* HfMoAs$_2$ (hafnium molybdenum arsenide) (Imm2, no. 44), (010)-oriented surface, 3.5 Å thick film: PBEsol surface energy 1.80 J/m²